[transition-state theory on r²SCAN+rVV10 (no better than guessing on published processes)] bare W(110) versus amorphous SiO2 with 4.1 OH per nm², initial uptake of bis(diethylamino)silane after the inhibitor aniline (100 Pa; a layer with a one-molecule gap in each cell wherever it stays), precursor at 10 Pa (remark: this method missed its lab check on sticking probabilities; first steps on ideal surfaces, not a film's selectivity; one patch of a glass that a learned potential made; the reference surface relaxed to a lower form; the slab has a lower form; this approach missed its lab check on selectivity; uptake on W(110) may be too high): lg of the substrate-to-substrate uptake rate ratio, W(110) divided by SiO₂, T = 150 °C = 0.3, lg of the substrate-to-substrate uptake rate ratio, W(110) divided by SiO₂, T = 250 °C = 1.5, lg of the substrate-to-substrate uptake rate ratio, W(110) divided by SiO₂, T = 350 °C = 2.6